r2SCAN+rVV10 predicts that monoclinic NpNaCl₆ (C2/m) has a mean atomic volume of 28.2 Å3/atom.